r²SCAN predicts that neutral antisite selenium on the sulfur sublattice (Se_S) (site 1 of 3) in Pb2Sn2S3Se (space group No. 99) (32 atoms per supercell) has a mean outward displacement of first-shell atoms from the defect site of 0.053 angstrom and a maximum host-atom displacement of 0.112 angstrom. r2SCAN+D3(BJ) gives an aluminum dopant on a tin site (Al_Sn) (next to 5 Se and 1 Te) in ordered SnSe1.5Te0.5 (space group No. 6) (1/8 substitution) an a-axis lattice constant of 6.453 angstrom, a lattice parameter b of 3.795 angstrom, a c-axis lattice parameter of 6.734 angstrom, an average distance from the dopant site to its 6 nearest neighbors of 2.635 angstrom and a volume change per atom of -1.649 %. rev-vdW-DF2 predicts that Ca2Pt7CuP3 (space group I-4m2) has a density of states N(E) averaged over approximately E_F ± 0.4 eV of 0.445 states/eV per atom. r²SCAN predicts that Si substituting for Ge in Cu2CdGeSe2Te2 (space group C2) (1 in 4) has a ΔE_sub of -0.2 eV.